Simulation summary

compound & symmetry & system & theory & remark & result \\
\hline
WMoSSe₂Te & P3m1, trigonal & - & PET-MAD-S 1.6+D3(BJ) (machine-learned potential) & - & atomic volume 21 Å³ per atom \\
CaLi & Pm-3m, cubic & - & DFT (PBEsol) & - & bulk modulus 17 GPa \\
SnF₄ (tin tetrafluoride) & C2/c, monoclinic & - & evGW0@PBEsol & - & calculated lowest direct band-gap energy E_dir 6.838 eV \\
Al₃NbMo₄ & P4/mmm, tetragonal & -1% biaxial strain in the (100) plane & DFT (PBEsol) & - & calculated VBM–CBM gap 0.0 eV \\
LiAgTlAlS4 & I-4 & - & HSE06 hybrid DFT & doubtful & directionally averaged hole effective mass (harmonic mean) 1.420 m₀ \\
ScPd₂Cd & Fm-3m, cubic & - & TM & - & density of states within about 0.2 eV of the Fermi energy 0.583 states/eV per atom; average electron speed at the Fermi level 6.210 10⁵ m/s \\
C18H4Cl4As4S4 & P-1 & +3% uniaxial strain along [001] & rVV10 & - & electron effective mass 1.69 m₀ \\
La₂Ir₃RhGe₄ & P-4m2, tetragonal & at 20 GPa & r2SCAN meta-GGA & doubtful: the k-mesh, or the interpolation on it, may be too coarse & density of states within about 0.2 eV of the Fermi energy 0.496 states/eV per atom \\
Ta₂CrS₆ & P-31m, trigonal & - & rev-vdW-DF2 & - & lattice parameter a 5.788 angstrom; lattice parameter c 5.839 angstrom; D_calc 5.944 g/cc; mean nearest-neighbour distance 2.407 angstrom \\
Na₂AlH₅ & P4/mmm, tetragonal & - & SevenNet-0 (machine-learned potential) & - & atomic volume 12 Å³ per atom \\
C₆H₆In₂F₂O₄ & P-1, triclinic & - & DFT-LDA & - & electron effective mass 1.00 m₀ \\
Al₆AsN₅ & Cm, monoclinic & - & HSE06@PBE & - & calculated VBM–CBM gap 2.2 eV \\
Ag₅Te₂Cl & C2/m, monoclinic & - & HSE06 hybrid DFT & - & calculated lowest direct band-gap energy E_dir 2.198 eV; directionally averaged hole effective mass (harmonic mean) 0.557 m₀ \\
PuIn₃ & Pm-3m, cubic & - & HSE12s & not the ground state & atomic volume 25 Å³ per atom \\
L10 NiPd & P4/mmm, tetragonal & - & EAM (force field) & without LO-TO splitting & highest optical phonon frequency at Γ 254 cm^-1 \\
quadruple perovskite SrCu₃Sn₄O₁₂ & - & - & DFT (PBEsol) & - & G_Hill 87.42 GPa; polycrystalline Young's modulus (Hill) 226.6 GPa; C11 326.1 GPa; C12 115.1 GPa; C44 77.08 GPa; maximum local spin moment 0.582 μ_B \\